Simulation summary

crystal & system & theory & remark & log10 of the net rate per site in s⁻¹, ignoring competing reactions (150 °C) & log10 of the net rate per site in s⁻¹, ignoring competing reactions (250 °C) & log10 of the net rate per site in s⁻¹, ignoring competing reactions (350 °C) \\
\hline
a-SiO2 with an OH site density of 4.1 sites/nm² & reaction Ru(tmm)(CO)3 → Ru(tmm)(CO)2* + CO (Ru(tmm)(CO)3 = tricarbonyl(trimethylenemethane)ruthenium) at a full inhibitor layer of methanesulfonic acid (bound by MeSO3H + OH* → CH3SO3* + H2O; 3.4 per nm²), less one molecule per cell,, lateral cell area 1.45 nm², under 10 Pa of gas & transition-state theory on r²SCAN+rVV10 & not checked against measurements; a product has no bond to the surface, and might desorb; one patch of a glass that a learned potential made; the slab has a lower form; with estimated vibrations & -16.4 & -13.6 & -11.7 \\